When the reaction Ru(chd)(CO)3* → Ru(CO)3* + chd* on Ru(0001) precovered with 3.8 NH per nm² (1.59 nm² cell, chd: 1,3-cyclohexadiene) is calculated with optB88-vdW//rev-vdW-DF2 (remark: the same calculation in rev-vdW-DF2 missed its lab check on clean surfaces' barriers; the barrier may be too high, as the path starts above the reactants' lowest state; only an estimate, as no saddle converged; the clean surface's value is doubtful), the transition-state energy relative to that on the clean surface, both referenced to the gas phase is 1.20 eV.